## GaAlAs2 (P-4m2) at a substitutional O doping level of 1.4×10²¹/cm³ (6.25% of As positions), ordered alloy, periodic array of neutral dopants, at the undoped r2SCAN lattice, site symmetry mm2, no spin-orbit coupling
TASK on r2SCAN geometries results
remark: not checked against measurements; another form is close in energy, and other methods may prefer it
calculated center energy of the second-lowest majority-spin in-gap band relative to Ev: 1.76 eV
calculated minimum energy of the second-lowest majority-spin defect band within the gap, measured from the valence-band edge: 1.58 eV
calculated second-lowest majority-spin in-gap impurity band, top above E_VBM: 1.99 eV
filling of the second-lowest majority-spin dopant-induced band in the gap: 0.0 %
percentage of the second-lowest majority-spin gap impurity band residing on the O atom: 3 %
neighbor-atom character around O of the second-lowest in-gap impurity band in the majority-spin channel: 49 %

## MgZnO2:Mo (space group Pmc2₁) with Mo substituting 6.25% of Zn, [Mo_Zn] = 1.3×10²¹ cm⁻³, ordered alloy, periodic array of neutral dopants, at the undoped r2SCAN lattice, site symmetry 1, no spin-orbit coupling
LAK on r2SCAN geometries results
remark: not checked against measurements; another form is close in energy, and other methods may prefer it; its carriers are neither clearly free nor bound
calculated center energy of the second-lowest majority-spin in-gap band relative to Ev: 2.66 eV
calculated minimum energy of the second-lowest majority-spin defect band within the gap, measured from the valence-band edge: 2.43 eV
calculated second-lowest majority-spin in-gap impurity band, top above E_VBM: 2.70 eV
filling of the second-lowest majority-spin dopant-induced band in the gap: 100 %
percentage of the second-lowest majority-spin gap impurity band residing on the Mo atom: 56 %
neighbor-atom character around Mo of the second-lowest in-gap impurity band in the majority-spin channel: 20 %

## 4H-SiC (space group P6₃mc) in which Cd replaces 6.25% of the Si atoms (3.0×10²¹ cm⁻³), ordered array of neutral impurities on hexagonal (h) sites, 4 nearest-neighbor C, pure host's r2SCAN lattice, local symmetry 3m, spin-orbit coupling neglected
HSE06 on r2SCAN geometries results
remark: not checked against measurements; another form is close in energy, and other methods may prefer it; the valence band edge is ill-defined
calculated center energy of the second-lowest majority-spin in-gap band relative to Ev: 0.93 eV
calculated minimum energy of the second-lowest majority-spin defect band within the gap, measured from the valence-band edge: 0.30 eV
calculated second-lowest majority-spin in-gap impurity band, top above E_VBM: 1.31 eV
filling of the second-lowest majority-spin dopant-induced band in the gap: 22 %
percentage of the second-lowest majority-spin gap impurity band residing on the Cd atom: 21 %
neighbor-atom character around Cd of the second-lowest in-gap impurity band in the majority-spin channel: 56 %

## MgZnO2 (Pmc21) with Mo on 3.12% of the Zn sites (6.6×10²⁰ cm⁻³), ordered alloy, periodic array of neutral dopants, at the undoped r2SCAN lattice, site symmetry 1, no spin-orbit coupling
TASK on r2SCAN geometries results
remark: not checked against measurements; another form is close in energy, and other methods may prefer it; its carriers are neither clearly free nor bound
calculated center energy of the second-lowest majority-spin in-gap band relative to Ev: 2.63 eV
calculated minimum energy of the second-lowest majority-spin defect band within the gap, measured from the valence-band edge: 2.62 eV
calculated second-lowest majority-spin in-gap impurity band, top above E_VBM: 2.63 eV
filling of the second-lowest majority-spin dopant-induced band in the gap: 100 %
percentage of the second-lowest majority-spin gap impurity band residing on the Mo atom: 79 %
neighbor-atom character around Mo of the second-lowest in-gap impurity band in the majority-spin channel: 17 %

## AlN (space group P63mc) doped with 1.3×10²¹ cm⁻³ C (2.78% of the Al sublattice), dopants neutral and periodically arranged, cell fixed at undoped r2SCAN, Wyckoff site symmetry m, no SOC
LAK on r2SCAN geometries results
remark: not checked against measurements
calculated center energy of the second-lowest majority-spin in-gap band relative to Ev: 2.75 eV
calculated minimum energy of the second-lowest majority-spin defect band within the gap, measured from the valence-band edge: 2.67 eV
calculated second-lowest majority-spin in-gap impurity band, top above E_VBM: 2.80 eV
filling of the second-lowest majority-spin dopant-induced band in the gap: 100 %
percentage of the second-lowest majority-spin gap impurity band residing on the C atom: 50 %
neighbor-atom character around C of the second-lowest in-gap impurity band in the majority-spin channel: 25 %

## O-doped AlSb (F-43m, 6.25% of Sb sites substituted, 1.1×10²¹ cm⁻³), supercell with periodic neutral dopants, lattice constants from r2SCAN+rVV10 for the undoped host, 3m site, no spin-orbit
TASK on r2SCAN geometries results
remark: not checked against measurements
calculated center energy of the second-lowest majority-spin in-gap band relative to Ev: 1.93 eV
calculated minimum energy of the second-lowest majority-spin defect band within the gap, measured from the valence-band edge: 1.66 eV
calculated second-lowest majority-spin in-gap impurity band, top above E_VBM: 2.09 eV
filling of the second-lowest majority-spin dopant-induced band in the gap: 0.0 %
percentage of the second-lowest majority-spin gap impurity band residing on the O atom: 5 %
neighbor-atom character around O of the second-lowest in-gap impurity band in the majority-spin channel: 28 %

## diamond (Fd-3m) with Tl on 1.56% of the C sites (2.8×10²¹ cm⁻³), periodic array of neutral dopants, at the undoped r2SCAN lattice, no spin-orbit coupling
LAK on r2SCAN geometries results
remark: not checked against measurements; the valence band edge is ill-defined
calculated center energy of the second-lowest majority-spin in-gap band relative to Ev: 1.01 eV
calculated minimum energy of the second-lowest majority-spin defect band within the gap, measured from the valence-band edge: 0.85 eV
calculated second-lowest majority-spin in-gap impurity band, top above E_VBM: 1.30 eV
filling of the second-lowest majority-spin dopant-induced band in the gap: 100 %
percentage of the second-lowest majority-spin gap impurity band residing on the Tl atom: 25 %
neighbor-atom character around Tl of the second-lowest in-gap impurity band in the majority-spin channel: 36 %